Computed values

compound; space group; system; method; result
NbTaV; Imma; +1.5% shear strain between [100] and [001]; PBEsol; lowest optical phonon at the zone centre (negative if imaginary) 93.34 cm⁻¹
FH4Li5; R-3m; -; HSE06; lowest optical phonon at the zone centre (negative if imaginary) 139.3 cm⁻¹
copper silver chloride Cu3AgCl4; I-42m; -1.6% biaxial strain in the (001) plane; HSEsol; lowest optical phonon at the zone centre (negative if imaginary) 31.31 cm⁻¹
Pb6CdSe7; I4/mmm; +1% biaxial strain in the (110) plane; HSE06; strain normal to the (110) plane -0.165 %